Simulation summary

Q: What does SCAN give for rocksalt ScN (Fm-3m) (-2.4% uniaxial strain parallel to [110])?
A: The calculated band gap Eg is 0.15 eV.
Measurements on unstrained ScN (Fm-3m) find a band gap of 0.9 eV.

Q: What does DFT (PBEsol) give for Ba2ScNbO6 (Pmm2) (remark: doubtful)?
A: The hole conductivity effective mass (directional harmonic mean) is 1.641 m0.

Q: What does DFT (PBE) give for LiAgB2 (P-6m2) (P = 6 GPa)?
A: The a-axis lattice constant is 4.037 Å, the lattice parameter c is 3.127 Å, the ρ_calc is 5.133 g/cm^3, the average nearest-neighbor distance is 1.947 Å and the ⟨d⟩ from the Ag site to its 3 NNs is 2.331 Å.

Task: estimate the MACE-MPA-0 (machine-learned potential) result for Ga5Al3N8 (Cm) (+1.2% biaxial strain in the (001) plane).
Answer: E_strain 4.038 meV atom⁻¹ and average in-plane normal stress (+ tensile, − compressive) 4.692 GPa